Calculated properties

According to r²SCAN+rVV10, Fr1 Nb3 O6 (R-3) has a net moment of 0.0 μB/atom. According to r²SCAN, Be12 Mg3 N12 Sc2 (P-31m) has a density of 3.17 g/cm³, an energy above competing phases of 57 meV/atom and a cohesive energy of 5.30 eV/atom.